DFT results

Calculations on Gd2C (Fd-3m) with r²SCAN yield a bulk modulus of 58 GPa.